Calculated properties

According to DFT (LDA), AuInSn (Cm) has an average volume per atom of 23.4 Å³/atom.

According to DFT (r2SCAN), NbOTe (Cmmm) (remark: doubtful: it includes the strain energy of another functional's geometry) has a formation energy per atom of -1.34 eV atom⁻¹.

At the DFT-PBE level, VNi3Si4 (Pm) shows a D(E) averaged from about 0.2 eV below to about 0.2 eV above EF of 0.447 states/eV per atom.

At the DFT-PBE level, rocksalt TiN (Fm-3m, #225) (+1.5% [001]/[110] shear strain) shows a frequency of the lowest Γ-point optical mode (negative values denote imaginary frequencies) of 502.6 1/cm.

At the SCAN level, Ba2CuSe3 (P-6) (remark: doubtful: it includes the strain energy of another functional's geometry) shows a formation energy per atom of -1.19 eV atom⁻¹.

At the vdW-DF-cx level, monoclinic Pt2Pd2GeSi3 (Pm, #6) ((001) in-plane biaxial strain of -2.4%) shows a theoretical VBM–CBM gap of 0.00 eV.

According to HSE06@PBE, a sheet of BiSbS3 (uniaxial strain of +1.5% in the sheet plane, transverse to the shortest primitive vector) (remark: doubtful) has an ionization energy of 6.35 eV.

According to DFT-PBEsol, tetragonal InGa3N4 (P-4m2, #115) has a theoretical density of 6.407 g/cm^3, an average distance from each atom to its closest neighbor of 1.979 Å, a unit cell dimension a of 3.256 Å, a lattice parameter c of 9.291 Å and a ⟨d⟩ from the N site to its 4 NNs of 2.002 Å.

According to PET-OMat-S (machine-learned potential), cubic Mg3PbS4 (Pm-3m, #221) has a compression modulus of 64 GPa.

At the PBE+D3(BJ) level, 2H-SnS2 (P-3m1, #164) ((0001) in-plane biaxial strain of +1.6%) shows a strain perpendicular to the (0001) plane of -1.556 %.

At the DFT (r2SCAN) level, Sc4InAlN6 (C2/m) (+2% uniaxial strain along [001]) shows a frequency of the lowest Γ-point optical mode (negative values denote imaginary frequencies) of 132.6 1/cm, a mean electronic dielectric constant ε∞ of 8.150 and a directionally averaged long-wavelength refractive index of 2.855.

At the PET-OMat-S (machine-learned potential) level, trigonal HfTi3AlN3 (P-3m1, #164) (uniaxially strained by +1.2% along [0001]) shows an average volume per atom of 12.1 Å³/atom.